GaAs(110) with one OH on each surface Ga atom and one H on each surface As atom, surface O atom (bonded to Ga, and to Hf of the adsorbate; level with the adsorbate-free surface's top heavy atom) beside the adsorbed product of the step O-H* + HfCl4 → O-HfCl3* + HCl, surface coverage 0.74 nm⁻² by PBEsol ΔSCF on r2SCAN+rVV10 geometries (remark: its lab check passed, but had no case like this; the surface is metastable, as it has a lower form; the product may have lower forms) -> O 1s core-level binding energy (CLBE, from the surface's pre-adsorption vacuum level, aligned to one measured peak) 534.90 eV
ZrHfO4 (No. 7), Mn_Hf, total magnetic moment 3 μB for q = 0 and 4 μB for q = -1 by HISS (remark: this method missed its lab check) -> transition level ε(0/-) measured from the VBM 1.99 eV, transition level ε(0/-) measured down from the CBM 4.50 eV
a shorted capacitor of polar (Pca21) Hf0.5Zr0.5O2 (001) between Ti-ended TiN(111) electrodes, 8 cation planes thick, ordered alloy, rock-salt TiN strained to fit the film, abrupt single-domain model, polarization counted from cubic fluorite, with 1 O added for each outermost cation at its top interface by TASK on r2SCAN+rVV10 geometries (remark: not checked against measurements; a band edge is near the Fermi level in r2SCAN+rVV10, so carriers may spill into the film) -> up-minus-down polarization difference in n-type SBH, averaged over both electrodes -0.47 eV
amorphous SiO2 surface with an OH density of 4.1 nm⁻², reaction O-H* + Ru(EtCp)2 → O-Ru(EtCp)* + EtCpH (Ru(EtCp)2 = bis(ethylcyclopentadienyl)ruthenium) at a full inhibitor layer of (3-aminopropyl)triethoxysilane (bound by APTES + H* → SiC7H18NO2* + C2H6O; 1.4 per nm²), simulation cell cross-section 1.45 nm² by rev-vdW-DF2//r2SCAN+rVV10 (remark: not checked against measurements; an unconfirmed saddle; one patch of a glass that a learned potential made; the slab has a lower form) -> ΔE_TS (vs. separated reactants) 1.83 eV, E_TS − E_IS, with the adsorbed state as initial state (IS) 2.61 eV
aqueous conversion of [Ru(C7H4O3)(H2O)4]⁺ (octahedral, doublet, ligand bound by 1 carboxyl O and 1 phenolic O) to [Ru(C7H5O3)(OH)(H2O)4]⁺ (octahedral, doublet, ligand bound by 1 carboxyl O, protonated at phenolic O), balanced by liquid water; ligand, in any protonation state: salicylate by LC-ωPBE-D3(BJ)/SMD//B3LYP-D4 with no outer waters (remark: not checked against measurements) -> standard ΔG at 25 °C 14.9 kJ/mol
glassy InGaZnO4, O atom (bonded to 2 In and 1 Ga; 2.60 Å from the defect) at an O vacancy holding two H (charge 0; as two H on metals; the missing O was bonded to 3 In and 1 Zn; nearest metals Zn at 1.9 Å, In at 2.2 Å, In at 2.2 Å, In at 2.3 Å and Zn at 3.0 Å) by DFT (r2SCAN) (remark: such values missed their lab check; a learned potential made the glass) -> C_Q (e²qQ/h) of ¹⁷O 3.89 MHz, asymmetry parameter of the nuclear quadrupole interaction 0.08
gas-phase reaction VF4 → VF3 + F by PBE0-D3(BJ) -> interatomic distance from vanadium to the fluorine atom of the leaving ligand in the reactant 1.717 Å, overall Wiberg-Mayer bond order between the leaving ligand and the rest of the complex 0.88, relaxed force constant of the dissociating bond 491 N/m, Bader fragment charge of the leaving ligand before dissociation -0.59 e, electronic dissociation energy to frozen fragments 490 kJ/mol
Co(EtCp)2 adsorbed on Al/Co-terminated CoAl(110) precovered with 1.9 CH3CH(CH2)CH3 per nm², 1.6 nm² cell by rev-vdW-DF2 (remark: the program warned about an electronic state) -> adsorbate net charge from Bader charge analysis -0.26 e, ΔWF on adsorption -0.69 eV, highest harmonic wavenumber of the adsorbate 3148 cm⁻¹
hydroxylated anatase TiO2(001) [4.7 terminal OH nm⁻², 4.7 OH nm⁻² → F], reaction OH(surface) + 1/2 F2(g) → F(surface) + 1/2 O2(g) + 1/2 H2(g), 1.28 nm^2 surface supercell by r2SCAN+rVV10 (remark: not checked against measurements) -> mean energy change of the reaction on going from zero to this coverage -0.67 eV
gas-phase dissociative electron attachment e⁻ + n-C3F7I → CF3CFCF2I⁻ (as loosely held pieces) + F, parent molecule: heptafluoro-1-iodopropane by ωB97M-V//ωB97X-D3(BJ) (remark: not checked against measurements) -> E_th (thermochemical, 0 K) 1.34 eV
amorphous indium gallium zinc oxide with an atomic ratio of In:Ga:Zn = 5:1:3, O atom (bonded to 3 In and 1 Zn at 2.01 to 2.32 Å), defect-free quenched configuration #2 by LAK on r2SCAN geometries (remark: such values missed their lab check; a learned potential made the glass) -> C_Q (e²qQ/h) of ¹⁷O -1.18 MHz
H/Si(001)-(2×1) (fully covered apart from the reacting sites), band of the umbrella of SiH3 bonded to Si (mixed with the umbrella of SiH3 bonded to Ge; one mode per cell) at the reacting site after the step Si2H6(g) → SiH3* + SiH3* (at neighbouring atoms of two dimers in one row (bare Si and bare Ge)), supercell cross-section 2.4 nm² by DFT-PBEsol (remark: not checked against measurements; the product may have lower forms; rough, from few k-points) -> integrated IR absorption intensity per cell, summed over both in-plane polarisations 250 km/mol
O diffusion in bulk hcp Ru by DFT-PBEsol (remark: the same calculation in r2SCAN missed its lab check) -> migration barrier of the interstitial O 1.04 eV
initially clean Ge(100)-p(2×2) with buckled dimers after adsorption of 1.6 HCl molecules per nm², removal of one surface atom as GeCl2(g), 1.28 nm^2 surface supercell by HSE06//r2SCAN+rVV10 (remark: not checked against measurements; an upper bound) -> removal energy of the most easily removed site found, with surface species providing any ligands 3.57 eV
C dangling bond on a top-layer C_Si antisite back-bonded to three C atoms near the polar-face SiO2/4H-SiC interface (model 4), 0.9 Å into the 4H-SiC from interface 1, the Si face, (0001), of 4H-SiC against SiO2, total charge 0, reaction: C• + H2S → C-SH + H by r2SCAN + harmonic transition-state theory (remark: one path at one site in one model; the released atom ends up bonded, not free; only H's modes are counted; no tunnelling; not checked against measurements) -> k_f,H/k_f,D at 125 °C 4.7, k_f,H/k_f,D at 400 °C 2.5, k_H/k_D for the reverse reaction at 125 °C 3.9, k_H/k_D for the reverse reaction at 400 °C 2.2
reaction [Sc(OH)3(H2O)3](aq) ⇌ [Sc(OH)4(H2O)2]⁻(aq) + H⁺(aq) by ωB97M-V/C-PCM//B3LYP-D4 with no outer waters and a literature proton hydration energy (remark: the same calculation in ωB97M-V/SMD missed its lab check) -> pK_a at 25 °C 11.9
aqueous cleavage of the Si-O bond of Si(CH3)2(CH2OC(O)(C(CH3)(=CH2)))-OCH2CH3 by acid hydrolysis with H3O⁺, associative pathway, 3 additional explicit waters, etchant concentration 1 mol/L by PBE0-D3(BJ)/SMD//B3LYP-D4 (remark: this method missed its lab check; the change with temperature is unreliable) -> log10 k (Eyring, per bond, k in s⁻¹, 80 °C, 1 M etchant) 0.9, log10 k (Eyring, per bond, k in s⁻¹, 160 °C, 1 M etchant) 1.2
the gas-phase reaction PCl2(OSiMe3) → PCl2 + OSiMe3 by r2SCAN-D4//PBE0-D3(BJ) (remark: not checked against measurements) -> bond dissociation enthalpy, ΔH_298 402.2 kJ/mol
reaction Rh(acac)3(g) + 3 AlH3(N(CH3)3)(g) → Rh(s) + 3 AlH2(acac)(g) + 3 N(CH3)3(g) + 3/2 H2(g), acac: acetylacetonate by r2SCAN+rVV10//rev-vdW-DF2 (remark: this method missed its lab check, putting depositions too far uphill) -> ΔE_el for the reaction -3.77 eV, Gibbs free energy of reaction at 200 °C and 1 bar partial pressure of each gas -6.57 eV, Gibbs free energy of reaction at 300 °C and 1 bar partial pressure of each gas -7.09 eV, Gibbs free energy of reaction at 400 °C and 1 bar partial pressure of each gas -7.61 eV
the gas-phase dissociation SeCl(NMe2)⁺ → Se(NMe2) + Cl⁺ by ωB97M-V//ωB97X-D3(BJ) (remark: not checked against measurements) -> dissociation energy at 0 K 7.39 eV
hexagonal GaN, Pt_Ga, charge 0, spin 3/2, about C3v symmetry, nucleus: Ga with 4 N at 1.94 to 1.95 Å, 3.22 Å from the atom with the most spin, mean of 3 alike by r2SCAN on HSE06 geometries (remark: the isotropic part lacks core polarization; in a test radical the isotropic part was over 25% off the all-electron value) -> isotropic hf interaction constant a of ⁶⁹Ga -3.52 MHz, Ga-69 dipolar hyperfine constant A_dip (A∥ = A_iso + 2A_dip) 0.84 MHz
SiOₓ (amorphous, x = 1.5, cell formula Si44O66), reaction Si-Si + NH3 → Si-NH2 + H-Si of one molecule with one Si-Si bond, for a typical Si–Si bond of 2.33 Å, with 3 O and 1 Si neighbors on the attacked atom and 1 O and 3 Si on the leaving atom, whose other bonds make angles of 104°, 108° and 114° with this bond by PBE0-D3(BJ) on r2SCAN+rVV10 geometries (remark: not checked against measurements; the glass is a bond-switching model; other bonds change too) -> initial-state energy (molecule next to the bond) referenced to the free gas and the bare glass -0.26 eV
process e⁻ + HNO3 → NO2 + OH⁻ (dissociative attachment, gas phase), parent molecule: nitric acid by B2GP-PLYP-D3(BJ)//ωB97X-D3(BJ) (remark: not checked against measurements) -> E_th (thermochemical, 0 K) 0.18 eV
process e⁻ + (CF3CO)2O → CF3C(O)OCO + CF3⁻ (dissociative attachment, gas phase), parent molecule: trifluoroacetic anhydride by PBE0-D3(BJ)//ωB97X-D3(BJ) (remark: not checked against measurements) -> E_th (thermochemical, 0 K) 2.11 eV